DFT results

At the r²SCAN level, Sc₅TlS₈ (C2/m, No. 12) shows a calculated direct band gap with SOC of 2.00 eV.
At the r²SCAN level, WRb₂O₄ (C2/m, No. 12) shows a calculated direct band gap with SOC of 5.36 eV.
According to r2SCAN+rVV10, BiClF₂ (Cmcm, No. 63) has a calculated direct band gap with SOC of 3.28 eV.
At the r²SCAN level, Ac3Si2O7Cl3 (P21) shows a calculated direct band gap with SOC of 5.85 eV.
At the r2SCAN+rVV10 level, Tl₃K₂CsI₆ (C2/m, No. 12) shows a calculated direct band gap with SOC of 2.94 eV.
At the r2SCAN+rVV10 level, H₂SI₂ (P2₁/c, No. 14) shows a calculated direct band gap with SOC of 1.41 eV.
According to r2SCAN+rVV10, Hg3TeCl4 (Pbca) has a calculated direct band gap with SOC of 2.54 eV.
At the r²SCAN level, BiAcOS₂ (P4/nmm, No. 129) shows a calculated direct band gap with SOC of 0.57 eV.
According to r2SCAN+rVV10, K₃TeI₇ (Cm, No. 8) has a calculated direct band gap with SOC of 1.60 eV.
At the r²SCAN level, YIrZn4 (F-43m) shows a calculated direct band gap with SOC of 0.99 eV.
At the r2SCAN+rVV10 level, Sb2O2S (P21/m) shows a calculated direct band gap with SOC of 2.46 eV.
According to r2SCAN+rVV10, Tl₃Li₂Br₅ (Immm, No. 71) has a calculated direct band gap with SOC of 2.36 eV.
At the r²SCAN level, Pb2GaSbS5 (Cmc21) shows a calculated direct band gap with SOC of 1.39 eV.
At the r²SCAN level, Rb2HfGe3O9 (P63/m) shows a calculated direct band gap with SOC of 4.56 eV.
According to r2SCAN+rVV10, PaHg₂Cs₃Se₆ (C2/m, No. 12) has a calculated direct band gap with SOC of 1.63 eV.
At the r²SCAN level, Hg₂NaO₂I (P6₂22, No. 180) shows a calculated direct band gap with SOC of 1.97 eV.